DFT (PBE) predicts that the Li-Pt-Au-Cd compound LiPt4Au2Cd (space group Pmmm, no. 47) has a bulk elastic modulus of 154 GPa.
MACE-MPA-0 (machine-learned potential) predicts that PbSn3O8 (space group Cmmm) has a bulk elastic modulus of 159 GPa.
r2SCAN+rVV10 predicts that 2H-tungsten(IV) telluride (space group P63/mmc, no. 194) has a bulk elastic modulus of 40 GPa.
PBE+D3(BJ) predicts that the mercury magnesium sulfide HgMgS2 (space group P3m1, no. 156) has a bulk elastic modulus of 58 GPa.
MACE-MPA-0 (machine-learned potential) predicts that the Hf-Pt-Zn compound Hf2PtZn (space group P4mm, no. 99) has a bulk elastic modulus of 138 GPa.
DFT (PBE) predicts that the zinc lead tin phosphide Zn3PbSn2P6 (space group P-4m2, no. 115) has a bulk elastic modulus of 63 GPa.
PET-OMat-S (machine-learned potential) predicts that the indium yttrium aluminum nitride InY2AlN4 (space group P-4m2, no. 115) has a bulk elastic modulus of 119 GPa.
PET-OMat-S (machine-learned potential) gives Ag2AuSn (space group Pmmn) a bulk elastic modulus of 77 GPa.
PBE+D3(BJ) gives the hafnium zirconium selenide Hf2ZrSe6 (space group P-3m1, no. 164) a bulk elastic modulus of 36 GPa.
DFT-LDA gives Hg2SeTe (space group P3m1, no. 156) (using the Cd2SeTe cell parameters) a bulk elastic modulus of 59 GPa.
BLYP gives LuGa3 (space group Pm-3m) a bulk elastic modulus of 52 GPa.
DFT (PBE) gives ZnSiN2 (space group P3m1) a bulk elastic modulus of 166 GPa.
EAM (force field) gives the Ag-Cu-Al compound AgCuAl3 (space group Cm, no. 8) (remark: doubtful: it relaxed to a cell whose proportions differ from the given one's by over 8%) a bulk elastic modulus of 113 GPa.
PET-OMat-S (machine-learned potential) gives SnSi4Ge5 (space group R3m, no. 160) a bulk elastic modulus of 64 GPa.
SevenNet-0 (machine-learned potential) predicts that Ba2FeNbO6 (barium ferroniobate) (space group Amm2, no. 38) has a bulk elastic modulus of 120 GPa.
PET-OMAD-S+D3(BJ) (machine-learned potential) gives cubic CsPbF3 (space group Pm-3m) a bulk elastic modulus of 46 GPa.